With DFT-HSE06, we obtain for TaNbZr2Ti4As4 (Amm2) a density of states within about 0.4 eV of the Fermi energy of 0.457 states/eV per atom.
With DFT-PBEsol, we obtain for Na2TiWN4 (I-4) a bulk modulus B_0 of 71 GPa.
Calculations on CaAu2Sn7 (I4/mmm) (+0.75% [001] uniaxial strain) with MS0 yield a computed E_gap of 0.00 eV.
With r2SCAN+D3(BJ), we obtain for C6H4BCl3N2Te (C2/m) an average Te-site bond length (2 nearest neighbors) of 2.016 angstrom.
With SOGGA11, we obtain for TaWCSi (R3m) a volume per atom of 14.0 Å^3/atom.
With PET-MAD-S 1.6 (machine-learned potential), we obtain for HgCu5 (P-62m) (remark: without LO-TO splitting) a highest phonon wavenumber at q = 0 (without LO–TO splitting) of 219 cm-1.
With DFT-PBEsol, we obtain for Ta2Se3 (P21/m) (-1.5% equibiaxial strain in (001)) a volume per atom of 19.0 Å^3/atom.
With HSEsol, we obtain for Pt4Zn3Al (I4/mmm) a volume per atom of 13.9 Å^3/atom.
Calculations on CuNCO (Cm) with DFT-PBEsol yield a volume per atom of 13.5 Å^3/atom.
With DFT-r2SCAN, we obtain for Ir3Co2 (Cmmm) (remark: doubtful) a volume per atom of 13.0 Å^3/atom.
With HSEsol, we obtain for Rb2PbBr2I2 (I4/mmm) a computed minimum direct energy gap of 2.603 eV and a m_h* (harmonic average over directions) of 0.316 m_e.
With r2SCAN+D4, we obtain for As2STe2 (P2/m) an E_f of 0.01 eV/atom.